Simulation summary

r2SCAN+rVV10 predicts that C₁₁H₈N₂S (P2₁, monoclinic) has a formation energy of 0.1 eV/atom.

r2SCAN+U predicts that MnTaVO6 (P-31c) has a first-order pressure coefficient of the electronic gap of -40.8 meV/GPa, a theoretical change in band gap per unit volumetric strain of 4.92 eV, a theoretical derivative of the smallest direct gap with respect to ln V of 4.98 eV, a d ln μ/d ln V of the magnetic moment μ of 0.18 and a K of 121 GPa.

r2SCAN+rVV10 predicts that La₂OCl₃ (C2/m, monoclinic) has a mean Bader charge on lanthanum atoms of 1.88 e, a mean Bader charge on oxygen atoms of -1.38 e and a mean Bader charge on chlorine atoms of -0.75 e.

DFT (r2SCAN) gives Mg3Hf2 (R-3m) a resistivity × MFP, worst axis of 29.6 ×10⁻¹⁶ Ω m².